Simulation summary

## Pd7Sn (space group Fm-3m)
HSE06 results
calculated bandgap: 0.0 eV

## GaAlInB2N5 (space group Cm), -1.6% biaxial strain in the (001) plane
PBEsol results
static k value: 13

## MgCd3S4 (space group P-43m), -2.4% biaxial strain in the (001) plane
PET-OMat-S (machine-learned potential) results
strain energy per atom: 4.883 meV per atom
direction-averaged in-plane stress σip (positive for tension): -1.287 GPa

## BaPd2 (space group P6/mmm)
LDA results
elastic Debye temperature θD: 210.1 K

## elpasolite Cs2NaLuCl6
PBEsol results
remark: without LO-TO splitting
highest phonon wavenumber at q = 0 (without LO–TO splitting): 289 1/cm

## Y4MnFeZn2C2 (space group I4/mmm)
PBEsol results
Poisson's ratio (Hill): 0.237
longitudinal sound velocity vl (polycrystalline): 5.665 km s⁻¹
transverse acoustic velocity vT in polycrystalline form: 3.327 km s⁻¹
elastic Debye temperature θD: 422.7 K

## BeZnS2 (space group P-4m2)
PET-MAD-S 1.6 (machine-learned potential) results
formation energy per atom: -1.1 eV/atom

## LiYPtSn (space group F-43m)
PET-OMAD-S (machine-learned potential) results
bulk modulus B0: 98 GPa